Calculated properties

formula  symmetry  functional  atomic volume [Å3/atom]
Mg₃HgZn₄Se₈  P3m1  PBEsol  24.5